Computed values

Formula	Space group	System	Theory	Density of states within about 0.4 eV of the Fermi level [states/eV per atom]
La4GaSb	C2/c	neutral La-on-Sb antisite, 24-atom cell	mBEEF	1.097